PBE+D3(BJ) run on SnGe3Si2N8 (Pm), +1% biaxial strain in the (001) plane finished: conduction-band effective mass = 0.30 m0